Relaxed structures from a DFT study of the step Hf-O-H* + InMe3 → Hf-O-InMe2* + CH4 (earlier: HfCl4 binds at O-H and loses Cl as HCl, then H2O replaces the grafted group's Cl with OH, releasing HCl (three times)) on α-cristobalite SiO2(101) with 4.9 single silanols per nm²

They can include metastable forms, forms that only their symmetry keeps from distorting, and reference structures, such as a clean host or a free molecule. Many lattices were held, and may come from another functional. Learned potentials proposed many of the starting structures, and made any amorphous part.

A slab (2 C, 23 H, 1 Hf, 1 In, 67 O and 32 Si atoms), relaxed in r2SCAN+rVV10 with the first 40 atoms held:
126
Lattice="12.8567 0 0 -2.0524 12.6918 0 0 0 24" pbc="T T F"
H 7.08 2.814 4.75
H 3.353 5.987 4.75
H -0.375 9.16 4.75
H 8.755 12.333 4.75
H 1.73 0.184 5.224
H 10.859 3.357 5.224
H 7.132 6.53 5.224
H 3.405 9.703 5.224
O 5.86 1.102 6.082
Si 6.589 2.542 6.105
O 2.133 4.275 6.082
Si 2.862 5.715 6.105
O 11.262 7.448 6.082
Si -0.866 8.888 6.105
O 7.535 10.621 6.082
Si 8.264 12.061 6.105
O 9.266 0.518 6.524
O 5.539 3.691 6.524
O 1.812 6.864 6.524
O 10.942 10.037 6.524
Si 2.254 0.294 6.593
O 0 2.816 6.648
Si 11.383 3.467 6.593
O 9.129 5.989 6.648
Si 7.656 6.64 6.593
O 5.402 9.162 6.648
Si 3.929 9.813 6.593
O 1.675 12.335 6.648
O 2.383 1.84 7.04
O 11.512 5.013 7.04
O 7.785 8.186 7.04
O 4.058 11.358 7.04
Si 5.232 0.017 7.095
Si 1.505 3.19 7.095
Si 10.634 6.363 7.095
Si 6.907 9.536 7.095
O 7.806 2.577 7.164
O 4.078 5.75 7.164
O 0.351 8.923 7.164
O 9.48 12.096 7.164
Si 9.109 1.721 7.598
O 10.409 2.678 7.616
Si 5.377 4.892 7.605
O 6.68 5.848 7.615
Si 1.65 8.062 7.599
O 2.951 9.022 7.617
Si 10.779 11.238 7.6
O -0.773 12.192 7.617
O 5.248 0.666 8.575
O 1.548 3.834 8.574
O 10.641 7.012 8.574
O 6.911 10.157 8.587
O 8.951 1.132 9.096
O 5.183 4.314 9.1
O 1.451 7.443 9.076
O 10.566 10.661 9.092
Si 4.582 0.428 10.022
O 0.115 2.164 9.987
Si 0.891 3.586 10.022
O 9.19 5.389 10.027
Si 9.993 6.794 10.035
O 1.77 11.692 9.999
O 5.465 8.535 10.089
Si 6.287 9.924 10.053
O 3.577 1.628 10.395
O -0.136 4.785 10.358
O 8.998 8.015 10.388
O 5.288 11.16 10.399
Si 9.468 1.394 10.61
Si 5.691 4.525 10.627
Si 1.961 7.653 10.598
Si -1.755 10.862 10.607
O 7.156 3.876 10.831
O 3.422 7.017 10.831
O -0.293 10.201 10.774
O 10.921 0.756 10.889
O 9.578 2.962 10.947
O 2.103 9.228 10.925
O 5.824 6.087 11.004
O -1.597 12.428 10.974
O 5.771 0.459 11.133
Si 12.479 1.111 11.121
Si 8.685 4.302 11.122
O 11.177 6.786 11.136
Si 1.243 10.588 11.071
O 2.04 3.601 11.162
Si 4.949 7.437 11.182
O 7.459 9.976 11.162
Si 5.079 12.359 11.45
Si 3.371 2.761 11.547
Si -0.368 5.916 11.498
O 8.396 0.645 11.577
O 4.652 3.748 11.597
O 0.907 6.911 11.577
Si 8.795 9.135 11.55
O 10.068 10.129 11.605
O 1.487 11.178 12.548
O -0.137 1.766 12.595
O 8.814 4.889 12.626
O 5.197 7.977 12.677
H 0.776 1.738 12.918
H 9.697 5.12 12.94
O -0.702 5.213 12.928
O 3.044 2.1 12.987
O 8.627 8.489 13.022
O 4.769 11.71 12.95
H -0.342 4.333 13.082
H 7.802 8.016 13.184
H 4.618 8.62 13.183
H 5.214 10.88 13.197
H 3.711 1.573 13.475
Hf 2.772 11.27 14.008
H 2.37 6.528 14.147
O 3.862 9.671 14.174
H 0.953 7.553 14.415
O 4.887 0.521 14.459
H 5.554 1.13 14.778
C 1.792 7.058 14.907
H 1.409 6.338 15.63
O 1.791 10.531 15.618
In 3.04 8.539 15.807
H 1.077 10.892 16.147
H 5.26 8.658 17.358
C 4.25 9.047 17.502
H 4.301 10.135 17.573
H 3.848 8.645 18.433

A slab (2 C, 23 H, 1 Hf, 1 In, 67 O and 32 Si atoms), relaxed in rev-vdW-DF2 with the first 40 atoms held:
126
Lattice="12.8567 0 0 -2.0524 12.6918 0 0 0 24" pbc="T T F"
H 7.08 2.814 4.75
H 3.353 5.987 4.75
H -0.375 9.16 4.75
H 8.755 12.333 4.75
H 1.73 0.184 5.224
H 10.859 3.357 5.224
H 7.132 6.53 5.224
H 3.405 9.703 5.224
O 5.86 1.102 6.082
Si 6.589 2.542 6.105
O 2.133 4.275 6.082
Si 2.862 5.715 6.105
O 11.262 7.448 6.082
Si -0.866 8.888 6.105
O 7.535 10.621 6.082
Si 8.264 12.061 6.105
O 9.266 0.518 6.524
O 5.539 3.691 6.524
O 1.812 6.864 6.524
O 10.942 10.037 6.524
Si 2.254 0.294 6.593
O 0 2.816 6.648
Si 11.383 3.467 6.593
O 9.129 5.989 6.648
Si 7.656 6.64 6.593
O 5.402 9.162 6.648
Si 3.929 9.813 6.593
O 1.675 12.335 6.648
O 2.383 1.84 7.04
O 11.512 5.013 7.04
O 7.785 8.186 7.04
O 4.058 11.358 7.04
Si 5.232 0.017 7.095
Si 1.505 3.19 7.095
Si 10.634 6.363 7.095
Si 6.907 9.536 7.095
O 7.806 2.577 7.164
O 4.078 5.75 7.164
O 0.351 8.923 7.164
O 9.48 12.096 7.164
Si 9.111 1.716 7.619
O 10.418 2.679 7.648
Si 5.378 4.887 7.627
O 6.689 5.849 7.647
Si 1.651 8.057 7.621
O 2.96 9.023 7.649
Si 10.78 11.233 7.622
O -0.763 12.192 7.648
O 5.249 0.676 8.587
O 1.554 3.846 8.584
O 10.64 7.024 8.585
O 6.912 10.166 8.599
O 8.941 1.111 9.124
O 5.173 4.296 9.13
O 1.442 7.424 9.106
O 10.548 10.647 9.121
Si 4.575 0.433 10.043
O 0.125 2.147 10.003
Si 0.887 3.59 10.039
O 1.777 11.677 10.022
O 9.193 5.376 10.05
Si 9.984 6.802 10.055
O 5.465 8.523 10.115
Si 6.277 9.931 10.073
O 3.543 1.629 10.414
O -0.169 4.785 10.366
O 8.964 8.021 10.406
O 5.251 11.165 10.41
Si 9.485 1.368 10.644
Si 1.973 7.624 10.636
Si -1.744 10.836 10.641
Si 5.707 4.5 10.663
O -0.281 10.14 10.782
O 10.94 0.698 10.914
O 7.174 3.822 10.856
O 3.437 6.961 10.865
O 9.63 2.945 10.983
O 5.872 6.071 11.046
O 2.149 9.208 10.971
O -1.546 12.408 11.019
Si 1.255 10.564 11.104
O 5.763 0.494 11.173
Si 12.501 1.09 11.158
O 2.033 3.634 11.199
Si 8.705 4.279 11.161
O 11.171 6.82 11.172
Si 4.966 7.416 11.225
O 7.447 10.012 11.202
Si -0.387 5.909 11.533
Si 5.065 12.359 11.489
O 8.407 0.631 11.633
Si 3.357 2.762 11.59
O 0.914 6.891 11.638
Si 8.776 9.136 11.594
O 4.663 3.734 11.657
O 10.076 10.114 11.664
O -0.128 1.763 12.64
O 1.471 11.161 12.596
O 8.822 4.866 12.68
O 5.215 7.959 12.734
H 0.796 1.736 12.97
O 3.003 2.092 13.036
H 9.719 5.08 13.002
O -0.751 5.183 12.96
O 4.739 11.699 12.996
H -0.406 4.281 13.094
O 8.585 8.478 13.072
H 7.725 8.044 13.23
H 4.622 8.603 13.247
H 5.206 10.874 13.256
H 3.678 1.563 13.537
Hf 2.737 11.24 14.085
H 2.442 6.462 14.224
O 3.858 9.651 14.254
O 4.849 0.502 14.538
H 0.981 7.456 14.489
H 5.533 1.108 14.861
C 1.836 6.976 14.985
H 1.472 6.244 15.718
O 1.729 10.483 15.678
In 3.045 8.492 15.904
H 0.99 10.834 16.197
H 5.264 8.708 17.464
C 4.234 9.065 17.607
H 4.24 10.162 17.671
H 3.835 8.645 18.541

A slab (2 C, 23 H, 1 Hf, 1 In, 67 O and 32 Si atoms), relaxed in PBEsol with the first 40 atoms held:
126
Lattice="12.8567 0 0 -2.0524 12.6918 0 0 0 24" pbc="T T F"
H 7.08 2.814 4.75
H 3.353 5.987 4.75
H -0.375 9.16 4.75
H 8.755 12.333 4.75
H 1.73 0.184 5.224
H 10.859 3.357 5.224
H 7.132 6.53 5.224
H 3.405 9.703 5.224
O 5.86 1.102 6.082
Si 6.589 2.542 6.105
O 2.133 4.275 6.082
Si 2.862 5.715 6.105
O 11.262 7.448 6.082
Si -0.866 8.888 6.105
O 7.535 10.621 6.082
Si 8.264 12.061 6.105
O 9.266 0.518 6.524
O 5.539 3.691 6.524
O 1.812 6.864 6.524
O 10.942 10.037 6.524
Si 2.254 0.294 6.593
O 0 2.816 6.648
Si 11.383 3.467 6.593
O 9.129 5.989 6.648
Si 7.656 6.64 6.593
O 5.402 9.162 6.648
Si 3.929 9.813 6.593
O 1.675 12.335 6.648
O 2.383 1.84 7.04
O 11.512 5.013 7.04
O 7.785 8.186 7.04
O 4.058 11.358 7.04
Si 5.232 0.017 7.095
Si 1.505 3.19 7.095
Si 10.634 6.363 7.095
Si 6.907 9.536 7.095
O 7.806 2.577 7.164
O 4.078 5.75 7.164
O 0.351 8.923 7.164
O 9.48 12.096 7.164
Si 9.113 1.719 7.613
O 10.415 2.681 7.636
Si 5.38 4.891 7.623
O 6.687 5.85 7.634
Si 1.652 8.059 7.616
O 2.957 9.023 7.638
Si 10.781 11.237 7.616
O -0.764 12.192 7.637
O 5.244 0.659 8.589
O 1.558 3.842 8.579
O 10.639 7.01 8.586
O 6.896 10.155 8.601
O 8.965 1.123 9.121
O 5.197 4.322 9.135
O 1.445 7.446 9.105
O 10.559 10.674 9.122
O 0.123 2.154 9.992
Si 0.893 3.588 10.03
Si 4.588 0.434 10.051
O 9.167 5.402 10.062
Si 9.991 6.802 10.058
O 5.459 8.535 10.14
Si 6.284 9.928 10.083
O 1.784 11.686 10.065
O 3.567 1.634 10.416
O -0.155 4.785 10.351
O 9.001 8.038 10.41
O 5.275 11.164 10.445
Si 9.484 1.4 10.643
Si 1.955 7.639 10.64
Si -1.755 10.872 10.645
Si 5.695 4.53 10.677
O -0.295 10.186 10.805
O 7.159 3.87 10.911
O 3.421 6.996 10.874
O 10.938 0.758 10.957
O 9.602 2.975 10.969
O 2.108 9.216 10.994
O -1.571 12.437 11.035
O 5.836 6.093 11.077
Si 1.239 10.579 11.133
O 5.785 0.499 11.163
Si 12.503 1.13 11.171
O 2.037 3.629 11.183
Si 8.697 4.311 11.18
O 11.178 6.799 11.169
O 7.464 10.006 11.192
Si 4.943 7.442 11.25
Si -0.38 5.894 11.523
Si 5.085 12.373 11.498
O 8.413 0.656 11.627
Si 3.358 2.765 11.582
O 0.907 6.886 11.633
Si 8.794 9.146 11.592
O 4.651 3.748 11.651
O 10.074 10.142 11.664
O -0.08 1.823 12.632
O 1.457 11.156 12.632
O 8.873 4.88 12.695
O 5.18 7.983 12.755
H 0.862 1.809 12.92
O -0.737 5.15 12.939
O 2.993 2.103 13.023
H -0.425 4.228 13.027
H 9.789 5.079 12.973
O 4.757 11.766 13.022
O 8.603 8.499 13.07
H 7.741 8.068 13.221
H 4.612 8.674 13.249
H 5.081 10.865 13.297
H 3.669 1.558 13.525
Hf 2.772 11.334 14.045
O 3.916 9.748 14.189
O 4.809 0.61 14.411
H 2.46 6.516 14.571
H 5.493 1.24 14.686
H 1.082 7.643 14.722
C 1.917 7.176 15.265
O 1.929 10.644 15.745
In 3.235 8.695 15.951
H 1.521 6.575 16.097
H 1.262 11.027 16.333
H 5.57 8.867 17.309
C 4.572 9.289 17.504
H 4.646 10.387 17.51
H 4.226 8.943 18.49
